{"formula": "tetragonal V4Al3", "sg": "I4/mmm", "xc": "r²SCAN", "a-axis lattice constant [Å]": 3.130, "unit-cell parameter c [Å]": 20.27, "ρ [g/cm3]": 4.761, "average nearest-neighbour interatomic distance [Å]": 2.571, "minimum atomic pair distance r_min [Å]": 2.481}